r²SCAN+rVV10 predicts that the reaction O-AlMe(OiPr)* + O → O-Al(OiPr)(CH2)* + OH (hydrogen abstraction by a radical; following O-H* + AlMe2(OiPr) → O-AlMe(OiPr)* + CH4; the grafted Al is bonded to one O and one OH of the surface) on α-cristobalite SiO2(101) with single silanols (one OH per surface Si) at 4.9 per nm² (slab model with a 1.63 nm² lateral cell) has a d(O–H) at the TS (bond formed) of 1.50 angstrom, a d(C–H) at the TS (bond cleaved) of 1.15 angstrom and a lower bound on the imaginary frequency of the transition state of 27 1/cm.
r²SCAN+rVV10 gives the etch step *OH + *OH → *O + H2O(g) (H2O forming from OH and a neighbouring OH; once the site has reacted with 2 HCl) on bare wurtzite ZnO(10-10) (1.34 nm² cell) an O-H separation at the saddle point (bond formed in the reaction) of 1.18 angstrom, a r(O-H) at the TS, bond broken of 1.32 angstrom, a length of the shortest of 3 scissile O-Zn bonds in the transition-state geometry of 2.08 angstrom, an O–Zn separation at the saddle point (longest of 3 bonds broken in the reaction) of 3.04 angstrom and a lower bound on the imaginary frequency of the transition state of 983 1/cm.
r²SCAN+rVV10 predicts that the etch step *OH + *OH → *O + H2O(g) (H2O forming from OH and a neighbouring OH; once the site has reacted with 2 HCl) on clean NiO(100) slab (periodic surface cell, 1.38 nm² in area) (remark: no Hubbard U) has an O-H separation at the saddle point (bond formed in the reaction) of 1.00 angstrom, a r(O-H) at the TS, bond broken of 1.77 angstrom, a length of the shortest of 3 scissile O-Ni bonds in the transition-state geometry of 2.07 angstrom, an O–Ni separation at the saddle point (longest of 3 bonds broken in the reaction) of 2.99 angstrom and a lower bound on the imaginary frequency of the transition state of 169 1/cm.
r²SCAN+rVV10 predicts that the reaction Hacac → acac* + H* (by O-H scission; Hacac = acetylacetone (enol)) on bare Ru(0001) (1.01 nm² cell) has a dTS(O–H) of the bond cleaved in the reaction of 1.35 angstrom and a lower bound on the imaginary frequency of the transition state of 1346 1/cm.